Simulation summary

With DFT-r2SCAN, we obtain for the (0001) trigonal LaO$_6$PtTa surface (space group P312) a γ$_{surf}$ of 1.24 J m⁻².

With DFT-r2SCAN, we obtain for hexagonal Al$_3$BC (space group P6$_3$/mmc) an enthalpy of formation of 0.14 eV per atom.

With r2SCAN+rVV10, we obtain for Al6Sb4Te3 (space group Imm2) a V/N of 30.4 Å^3/atom.

With r2SCAN, of the electrons alone, at long wavelengths, we obtain for monoclinic Ba$_9$La$_2$O$_{36}$Ti$_{12}$ (space group Cm) a Δn of 0.088 and a refractive index (RI) of 2.334.

With vdW-DF-cx, we obtain for rhombohedral O$_3$SbSc (space group R$\bar{3}$) a mass per unit volume of 4.45 g cm⁻³ and a formation energy with respect to competing phases of 56 meV/atom.

With DFT-r2SCAN, we obtain for the (111) cubic magnesium antimonide surface (space group Ia$\bar{3}$) an ionization energy of 4.56 eV. In the lab, Mg3Sb2 (P-3m1) shows an ionisation energy of 3.8 eV (photoemission threshold).

With r2SCAN+rVV10, we obtain for tetragonal AuCu$_2$NbTe$_4$ (space group P$\bar{4}$2m) a bulk elastic modulus of 37 GPa.

With r2SCAN+rVV10 with independent particles and HSE06's gap, we obtain for rhombohedral indium monosulfide (space group R3m) a polarization anisotropy of the absorption onset of 1.39 eV, an electronic contribution to the relative permittivity at the independent-particle level of 6.59, a photovoltaic efficiency limit for an absorber thickness of 500 nm of 24.9 % and an α at λ = 589 nm of 2.14 per μm.

With r2SCAN, with independent particles, we obtain for orthorhombic GaPtTa (space group Cmcm) an imaginary part of the film's refractive index at 365 nm of 2.56 and a n$_{film}$(365 nm) of 2.77.

Calculations on BiAsO3 (space group P21/c) with r2SCAN+D4 yield a static k value of 23.4.

Calculations on rhombohedral Be$_4$HgSeTe$_4$ (space group R3m) with DFT-r2SCAN yield a V/N of 23.8 Å^3/atom.

With r2SCAN+rVV10, we obtain for hexagonal Bi$_5$K$_3$TeTi$_3$ (space group P$\bar{6}$m2) an enthalpy of formation of -0.52 eV per atom.

With r2SCAN+rVV10, we obtain for Li2In4AlAs3Se4 (space group C2) a magnetization M of 0.00 Bohr magnetons per atom.

With DFT-PBEsol, we obtain for hexagonal CHfLuPb (space group P6$_3$mc) a V/N of 18.8 Å^3/atom.

With r2SCAN+rVV10, we obtain for triclinic O$_{10}$SbV$_3$ (space group P1) a magnetization M of 0.00 Bohr magnetons per atom.

Calculations on CaSn4Te5 (space group P4/nmm) with r2SCAN+rVV10 yield a mass per unit volume of 6.01 g cm⁻³, a formation energy with respect to competing phases of 9 meV/atom and a cohesive energy (E$_{coh}$) of 3.46 eV per atom.

Calculations on orthorhombic CN$_4$Si$_2$ (space group Aea2) with DD-RSH-CAM yield a calculated band gap of 7.44 eV.

With r2SCAN, harmonic, we obtain for V3Ru5CuGe (space group R-3m) an upper limit of the r2SCAN phonon spectrum of 340 cm-1, a min. cell-doubling phonon freq. (r2SCAN, imaginary as negative) of 31 cm-1, a r2SCAN ratio of the top to the bottom of the first phonon gap (1 if gapless) of 1, a single-axis r.m.s. atomic displacement √⟨u²⟩ of Ge at T = 0 K (r2SCAN meta-GGA) of 0.0361 Å, a mean vibration frequency of germanium atoms with the r²SCAN meta-GGA of 199 cm-1 and an average force constant of the Ge atoms from the r2SCAN meta-GGA of 184 N/m.

With r2SCAN+rVV10, we obtain for triclinic BrGa$_2$Hg$_4$ITe$_6$ (space group P1) (temperature: 300) a lattice thermal conductivity along [001] at 300 K obtained by solving the BTE with r2SCAN force constants of 0.50 W/m-K.

With DFT-r2SCAN, we obtain for NaY6Bi2MgTe6 (space group P3m1) an electrical resistivity due to phonon scattering at 300 K in the direction of highest conductivity, calculated with r²SCAN of 46.96 μΩ cm, a ratio of the largest to the smallest principal resistivity calculated with r2SCAN of 158.38, a phonon contribution to the resistivity at 77 K (Ziman formula, r2SCAN meta-GGA) of 13.98 μΩ cm, a temperature coefficient of resistivity (TCR) due to electron-phonon scattering at 300 K, calculated with r2SCAN of 0.346 % per K, a τ$_{Drude}$ (300 K, r2SCAN) of 8.5 fs and a plasma energy ħω_p (r2SCAN) of 2.86 eV.

With r2SCAN, from the optical spectrum, we obtain for Sr3V2WO9 (space group P4/mmm) an intraband plasma energy ħω_p of 3.03 eV.

Calculations on triclinic Mo$_{10}$PbRe$_2$S$_{12}$Se$_4$Th (space group P$\bar{1}$) (temperature: 300) with DFT-HSE06 yield a c-axis lattice thermal conductivity at 300 K from the Boltzmann transport equation with HSE06 of 0.97 W/m-K.

Calculations on Ni9In7Ga2 (space group P6/mmm) with DFT-r2SCAN yield a mass per unit volume of 8.35 g cm⁻³, a formation energy with respect to competing phases of 0 meV/atom, a cohesive energy (E$_{coh}$) of 3.84 eV per atom and a total DOS at the Fermi energy of 0.41 per eV per atom.

Calculations on alpha-zirconium tungstate with DFT-r2SCAN yield a magnetization M of 0.00 Bohr magnetons per atom.